Crystal	Space group	System	Theory	Remark	Result
amorphous InGaZnO₄ (a-InGaZnO₄)	-	In atom (neighbours O at 2.11, 2.12, 2.16, 2.18, 2.30 and 2.41 Å; nearest metal Ga at 3.00 Å; 2.46 Å from the defect) at interstitial H (charge +1; as a hydroxyl; nearest metals Zn at 2.3 Å, Zn at 2.5 Å, In at 2.5 Å, In at 2.6 Å and In at 2.8 Å)	DFT (r2SCAN)	not checked against measurements; a learned potential made the glass; without the cell's charged background, about 0.2 eV higher per unit of positive charge; with the core hole its sign may differ	initial-state In 1s binding-energy shift (relative to its element's mean in the defect-free film) -0.24 eV; initial-state In 1s binding-energy shift (relative to the same atom without the defect) 0.35 eV
α-quartz SiO2	P3221	P on Si's site, net spin 1 μB at charge 0 and 0 μB at charge -1, in a metastable form at charge -1	HSE06 + one-dimensional multiphonon theory	one charge is never the lowest (negative U); from an extrapolated curve; such values missed their lab check badly, and real capture can be far faster	direct multiphonon capture cross-section at 300 K (electron capture at charge 0) 6.8e-14 cm²; direct multiphonon capture cross-section at 150 K (electron capture at charge 0) 1e-13 cm²; direct multiphonon capture cross-section at 450 K (electron capture at charge 0) 5e-14 cm²; direct multiphonon capture coefficient at 300 K (electron capture at charge 0) 1.1e-06 cm³/s; activation energy of the capture cross-section near 300 K (electron capture at charge 0) -0.02 eV